Formula & Space group & System & Method & Remark & Nuclear quadrupole coupling constant of ¹⁷O [MHz] \\
\hline
hafnia & Pca2$_1$, orthorhombic & scandium–silicon complex (ScHf–SiHf), charge -2, spin 1/2, about C1 symmetry, nucleus: O with 1 Si at 1.69 Å, 1 Sc at 2.13 Å and 1 Hf at 2.17 Å, 1.69 Å from the atom with the most spin & PBEsol on HSE06 geometries & the electron may be partly the host's own; the sign means little, as η is near 1 & -2.83 \\